Calculated properties

Compound & System & Theory & Remark & Mean bond length ⟨r⟩ of the stretching bonds [angstrom] \\
\hline
α-cristobalite SiO2(101) with 2.4 OSiMe3 and 2.4 OH per nm² & band of the symmetric Si-C stretch of CH3 bonded to Si (one mode per cell) at the reacting site after the step O-H* + SiMe3(NMe2) → O-SiMe3* + HNMe2, 1.6 nm² cell & PBEsol & one of several forms of this termination; the product may have lower forms & 1.867 \\